amorphous In-Ga oxide (In:Ga = 1:5), Ga atom (bonded to 4 O; 3.24 Å from the defect) at interstitial H (charge +1; as a hydroxyl; nearest metals Ga at 2.4 Å, Ga at 2.6 Å, Ga at 2.9 Å, Ga at 2.9 Å and In at 3.1 Å) / LAK on r2SCAN geometries (remark: such values missed their lab check; a learned potential made the glass; includes a lasting rearrangement of the glass) / ⁷¹Ga NMR quadrupolar coupling parameter C_Q 18.7 MHz
amorphous gallium zinc oxide with an atomic Ga:Zn ratio of 5:1, Ga atom (bonded to 4 O; 3.43 Å from the defect) at an O vacancy holding one H (charge -1; as H on metal; the missing O was bonded to 2 Ga and 1 Zn; nearest metals Ga at 1.6 Å, Ga at 1.6 Å, Zn at 2.3 Å, Ga at 2.9 Å and Ga at 3.1 Å) / LAK on r2SCAN geometries (remark: such values missed their lab check; a learned potential made the glass; metals trap two of the electrons; the sign means little, as η is near 1) / ⁷¹Ga NMR quadrupolar coupling parameter C_Q 11.6 MHz
amorphous indium gallium oxide with an atomic In:Ga ratio of 1:2, Ga atom (with a share of the trapped electrons; neighbours O at 1.87, 1.97 and 1.99 Å; nearest metal Ga at 2.67 Å; 1.71 Å from the defect) at an O vacancy (charge 0; the missing O was bonded to 3 Ga; nearest metals Ga at 1.6 Å, Ga at 1.7 Å, Ga at 2.3 Å, Ga at 2.9 Å and Ga at 3.1 Å) / r²SCAN (remark: such values missed their lab check; a learned potential made the glass) / ⁷¹Ga NMR quadrupolar coupling parameter C_Q -26.6 MHz / quadrupolar asymmetry parameter ηQ 0.48
a-Ga2O3, Ga atom (bonded to 4 O; 1.55 Å from the defect) at an O vacancy (charge +2; the missing O was bonded to 3 Ga; nearest metals Ga at 1.6 Å, Ga at 2.0 Å, Ga at 2.1 Å, Ga at 3.6 Å and Ga at 3.6 Å) / r²SCAN (remark: such values missed their lab check; a learned potential made the glass; includes a lasting rearrangement of the glass) / ⁷¹Ga NMR quadrupolar coupling parameter C_Q -18.7 MHz / quadrupolar asymmetry parameter ηQ 0.56
amorphous In-Ga-Zn-O (In:Ga:Zn = 1:4:1), Ga atom (bonded to 5 O; 3.95 Å from the defect) at interstitial H (charge +1; as a hydroxyl; nearest metals Zn at 2.4 Å, Ga at 2.5 Å, Ga at 2.5 Å, In at 2.7 Å and In at 2.8 Å) / r²SCAN (remark: such values missed their lab check; a learned potential made the glass) / ⁷¹Ga NMR quadrupolar coupling parameter C_Q 22.7 MHz / quadrupolar asymmetry parameter ηQ 0.35
amorphous gallium zinc oxide with an atomic Ga:Zn ratio of 1:1, Ga atom (bonded to 4 O; 3.84 Å from the defect) at an O vacancy (charge +2; the missing O was bonded to 1 Ga and 3 Zn; nearest metals Ga at 2.2 Å, Zn at 2.7 Å, Zn at 2.8 Å, Zn at 2.8 Å and Zn at 3.1 Å) / LAK on r2SCAN geometries (remark: such values missed their lab check; a learned potential made the glass; includes a lasting rearrangement of the glass) / ⁷¹Ga NMR quadrupolar coupling parameter C_Q 17.8 MHz
amorphous gallium zinc oxide with an atomic Ga:Zn ratio of 2:1, Ga atom (bonded to 4 O; 3.25 Å from the defect) at an O vacancy (charge +2; the missing O was bonded to 2 Ga and 1 Zn; nearest metals Zn at 2.2 Å, Ga at 2.7 Å, Ga at 3.3 Å, Ga at 3.5 Å and Zn at 3.5 Å) / r²SCAN (remark: such values missed their lab check; a learned potential made the glass) / ⁷¹Ga NMR quadrupolar coupling parameter C_Q 18.1 MHz / quadrupolar asymmetry parameter ηQ 0.68